Simulation summary

SevenNet-0 (machine-learned potential) gives orthorhombic Zr3NbTi2Ge4 (No. 38) a shear modulus (VRH average) of 40.73 GPa, a modulus of elasticity (Hill average) of 110.8 GPa, a maximum zone-centre vibrational frequency of the computational cell of 247.5 cm-1, an alloy formation enthalpy from the P4/mbm parent compounds Zr2TiGe2 and Nb2TiGe2 of 2.904 meV/atom, a Poisson's ratio νH in the Hill approximation of 0.360 and a polycrystalline longitudinal sound velocity of 5.229 km/s.

r2SCAN predicts that Cs2IrFCl5 (I4mm) has a calculated energy band gap of 0.00 eV.

HSE06 gives a neutral Ca vacancy defect (VCa) in a sheet of Ca2MnBr6 (supercell of 27 atoms) an electron affinity of 6.43 eV.

PBEsol predicts that a (110)-oriented tetragonal Nb3MoRu2 surface (No. 123) (t_film = 9.0 Å) has a surface energy γ of 2.55 J m-2.

HSE12s gives a (11-20)-oriented rhombohedral ScPt4Al3 surface (No. 166) (t_film = 4.3 Å) a work function of 4.37 eV.

PBEsol predicts that tetragonal Hf5Ru4In (No. 123) (remark: without LO-TO splitting) has a highest Γ-point phonon frequency of 213 cm-1.

PBEsol predicts that a neutral Cu vacancy (site 3 of 3) in Mg2ScCu9 (C2/m) (36-atom cell, from the pure elements) has an E_f of 1.16 eV.

r2SCAN+rVV10 gives Pb substituting for Mn in hexagonal MnCoGe (P63/mmc) (1 in 12) a substitutional energy of 3.86 eV.